Formula, Symmetry, Theory, Remark, Computed band gap [eV]
Lu(IO3)F2, C2, HSE, -, 5.37
Co5(TeO3)4Cl2, "C2/c, monoclinic", HSE, -, 4.08
Cs2Sn2Se3, P-1, HSE, -, 1.82
Na2VF5, "C2/c, monoclinic", HSE, -, 3.79
Ba2SnTe3, "C2/c, monoclinic", HSE, -, 2.21
CaVO3, P-1, GW (G0W0 from HSE06), -, 1.48
CsTbBeSe3, Cmcm, r2SCAN+rVV10, 4f levels left out, 2.42
Ag6CuF12, "R-3, rhombohedral", HSE, -, 0.17